Ge$_{4}$Se$_{9}$ (Pca2$_{1}$) | r2SCAN+rVV10 | nearest neighbours (Ge–Se) 2.34 Å | nearest neighbours (Se–Se) 2.37 Å
LaPdRhSbSn (P4/nmm) | r²SCAN | resistivity times mean free path along worst axis 24.8 ×10⁻¹⁶ Ω m²
BiScO$_{3}$ (bismuth scandium oxide) (P2$_{1}$/c) | r2SCAN with spin–orbit coupling | valence spin splitting 0.00 meV | valence spin splitting coefficient α 0.00 eV Å | conduction spin splitting 0.00 meV | conduction spin splitting coefficient α 0.00 eV Å
CsReF$_{8}$ (cesium rhenium fluoride) (P4/nmm) | r²SCAN | bulk modulus 16 GPa
Cr$_{2}$Pt$_{6}$B (chromium platinum boride) (Fm$\bar{3}$m) | r²SCAN | colour CIELAB (L*) 84 | colour CIELAB (a*) -4 | colour CIELAB (b*) 4 | colour CIELAB (C*) 5
InAm2SbO7 (Imma) | HSE06 | calculated least direct gap 2.18 eV
CaBi$_{2}$O$_{4}$ (calcium bismuth oxide) (C2/m) | r2SCAN+rVV10 | elastic constant (C44) 42.4 GPa | elastic constant (C55) 36.4 GPa | elastic constant (C66) 21.2 GPa | elastic constant (C15) -7.2 GPa | elastic constant (C25) -1.4 GPa | elastic constant (C35) -22.4 GPa
intermetallic ZnIn$_{14}$Sn (P4/mmm) | r²SCAN | interband ε2 (3 eV) 4.3 | interband ε2 (5 eV) 0.87
CaAu2Al (R-3m) | r²SCAN | reflectance (450 nm) 46 % | reflectance (550 nm) 65 % | reflectance (633 nm) 70 % | reflectance (650 nm) 71 %
K2YAcTe4 (P2/m) | r2SCAN+rVV10 | distance to the next valence band 0.00 eV
BSiY (P$\bar{6}$m2) | r²SCAN | field gradient Vzz (Y) 3.35 ×10²¹ V/m² | field gradient's asymmetry (Y) 0.00 | field gradient Vzz (Si) -0.89 ×10²¹ V/m² | field gradient's asymmetry (Si) 0.00 | field gradient Vzz (B) 0.00 ×10²¹ V/m²
GeSe$_{5}$Sr$_{4}$ (I4) | r2SCAN+rVV10 | volume 29.3 Å³ per atom
MnV$_{2}$Te$_{4}$ (manganese vanadium telluride) (C2/m) | r²SCAN | mean Bader basin volume (Mn) 13.6 Å³ | mean Bader basin volume (V) 12.3 Å³ | mean Bader basin volume (Te) 34.6 Å³
C8H11NO7 (P-1) | HSE06 | calculated band gap 2.70 eV
CaAgBi (Pnma) | r2SCAN+rVV10 | permittivity at 633 nm (ε1) 20 | permittivity at 633 nm (ε2) 14
intermetallic TaPt$_{3}$ (P2$_{1}$/m) | r²SCAN | colour CIELAB (L*) 77 | colour CIELAB (a*) 1 | colour CIELAB (b*) -2 | colour CIELAB (C*) 3